Calculated properties

SCAN run on TiO2-II (space group Pbcn) (remark: doubtful: it includes the strain energy of another functional's geometry) finished: E_f = -3.42 eV/atom [experimental value: TiO2 (tetragonal (γ)): formation enthalpy -944 kJ/mol (298 K)]
DFT (PBEsol) run on TiCrIr6 (space group P4/mmm), neutral Cr-on-Ti antisite defect, 32-site supercell finished: mean density of states in a window of roughly ±0.4 eV centred on EF = 0.749 states/eV per atom, DOS spin polarization near EF = 28.47 %, total spin magnetic moment of the cell = 4.102 Bohr magnetons, maximum site-projected spin moment = 1.486 Bohr magnetons
DFT (r2SCAN) run on Zr3Co4Ge4 (space group Immm) finished: cell volume per atom = 14.8 Å³/atom
DFT (r2SCAN) run on Ga2PSb (space group Cm), (010) surface, 4.1 Å thick film finished: E_vac − E_CBM = 3.66 eV
HSEsol run on GaPbIO6 (space group P312), (11-20) surface, 7.8 Å film finished: ionization potential (IP) = 8.07 eV
DFT-LDA run on TaIrNiZn (space group I-4m2), Pt substituting for Ir, 1 in 8 finished: mean density of states in a window of roughly ±0.4 eV centred on EF = 0.629 states/eV per atom
r2SCAN+SOC run on IrRh2Pt (space group R-3m), (11-20) surface, 8.1 Å film finished: mean density of states in a window of roughly ±0.2 eV centred on EF = 1.442 states/eV per atom
DFT (PBEsol) run on Mo2Pd3 (space group I4/mmm) finished: mean density of states in a window of roughly ±0.2 eV centred on EF = 0.889 states/eV per atom